DFT results

## gaseous Zn(tBu)2, name: bis(tert-butyl)zinc
ωB97M-V//ωB97X-D3(BJ) results
change in the cation's energy on relaxing from the neutral's geometry: -0.47 eV

## gas-phase dissociative ionization e⁻ + TiCl(OMe) → Ti(OMe) + Cl⁺ + 2 e⁻
CCSD(T)//ωB97X-D3(BJ) results
remark: not checked against measurements; a ground state's spin is unsure
thermochemical threshold energy at 0 K: 18.35 eV

## a-SiO2 (4.1 OH/nm²), reaction [C4H7O2]* + HfCl4 → Cl* + [C4H7O2]HfCl3 at a full inhibitor layer of butanoic acid (bound by nPrCOOH + OH* → C4H7O2* + H2O; 3.4 per nm²), supercell area 1.45 nm², p_gas = 10 Pa
transition-state theory on optB88-vdW//r2SCAN+rVV10 results
remark: not checked against measurements; an unconfirmed saddle; one patch of a glass that a learned potential made; the separated products may be too high; the slab has a lower form; with estimated vibrations
log10 of the net rate per site in s⁻¹, ignoring competing reactions (150 °C): -5.3
log10 of the net rate per site in s⁻¹, ignoring competing reactions (250 °C): -2.1
log10 of the net rate per site in s⁻¹, ignoring competing reactions (350 °C): 0.0

## pristine m-HfO2(-111), ordered monolayer of the phosphonic acid C10H6F17O3P (R-PO(OH)2 → RPO3H* + H*, R = 1H,1H,2H,2H-perfluorodecyl, H* on a surface anion), surface density 3.44 molecules per nm², 3 in each cell
rev-vdW-DF2 results
remark: not checked against measurements
reaction energy per molecule (from the uncoated surface and the gas, negative if favourable): -3.68 eV
reaction energy per area (from the uncoated surface and the gas, negative if favourable): -12.6 eV/nm²

## Σ51 (551)[1-10] symmetric tilt grain boundary in diamond-cubic Si
r²SCAN results
remark: not checked against measurements
grain boundary energy: 0.501 J/m²
excess volume per area: 0.01 Å

## low-density a-InGaZnO4 (ρ = 5.24 g/cm³), Ga atom (bonded to 4 O at 1.79 to 1.89 Å), non-defective cell, melt-quench realization 3
HSE06 on r2SCAN geometries results
remark: such values missed their lab check; a learned potential made the glass
quadrupole coupling C_Q of ⁷¹Ga: 15.0 MHz

## AlAuLa in Pnma, relaxed using the r2SCAN functional, b the shortest axis and a the longest
GGA-PBEsol results
product ρλ of resistivity and mean free path (constant mean free path, along a): 17.0 ×10⁻¹⁶ Ω m²
product ρλ of resistivity and mean free path (constant mean free path, along b): 16.8 ×10⁻¹⁶ Ω m²
product ρλ of resistivity and mean free path (constant mean free path, along c): 20.5 ×10⁻¹⁶ Ω m²
product ρλ of resistivity and mean free path (constant mean free path, from the conductivity's mean over directions): 18.0 ×10⁻¹⁶ Ω m²

## wurtzite AlN with substitutional Zn on 12.5% of cations, charge-compensated by N vacancies on 4.17% of the N sublattice, fully relaxed Al42Zn6N46 supercell, one special quasi-random structure
HSE results
remark: the same calculation in r2SCAN+rVV10 missed its lab check
electromechanical coupling kt²: 7.0 %

## amorphous ZrO2, reaction Zr-O + H2 → Zr-H + H-O of one molecule with one Zr-O bond, at one 2.02 Å bond picked as typical, with the attacked Zr bonded to 7 O, and the leaving O to 3 Zr at angles of 107° and 145° to the bond
PBE0-D3(BJ) on r2SCAN+rVV10 geometries results
remark: not checked against measurements; a learned potential made the glass; the search is unsure in glasses with a metal
energy of the molecule beside the bond before it reacts (relative to the free gas and the empty glass): 0.62 eV

## Ru(CH2CHCHCH2)(CO) adsorbed on Ru(0001)
rev-vdW-DF2 results
shortest bond from adsorbate Ru to surface Ru: 2.37 Å
shortest bond from adsorbate C to surface Ru: 1.99 Å
shortest bond from adsorbate H to surface Ru: 1.99 Å
longest C-C bond length within the adsorbate: 1.47 Å
C-H bond length within the adsorbate: 1.14 Å
longest Ru-C bond length within the adsorbate: 2.08 Å

## B/P co-doped amorphous silica (3 B and 2 P per 14 Si, Si28B6P4O75 supercell), reaction Si-O + H2O → Si-OH + H-O of one molecule with one Si-O bond, one 1.65 Å bond screened for low product energy, nearest neighbours 4 O for the attacked Si and 1 P plus 1 Si for the leaving O, whose bond angle is 137°
transition-state theory on r2SCAN+rVV10 results
remark: not checked against measurements; the glass is a bond-switching model; may be several orders of magnitude too high; rough, as the saddle's unstable mode wasn't resolved; no tunnelling or back reaction
log10 of the rate constant in s⁻¹ (once the molecule is beside the bond, 25 °C): 1.1
log10 of the rate per bond in s⁻¹ (in equilibrium with the gas at 1 bar, 25 °C): -6.9

## the aqueous equilibrium [Cr(H2O)6]³⁺ + H2PO4⁻ ⇌ [Cr(H2PO4)(H2O)5]²⁺ + H2O, ligand, in any protonation state: phosphate
PBE0-D3(BJ)/SMD//B3LYP-D4 with 12 explicit outer waters results
remark: the same calculation in ωB97M-V/SMD missed its lab check; the method's mean absolute error on like measurements is 2.2 log units
log10 of the binding constant at 25 °C: 2.4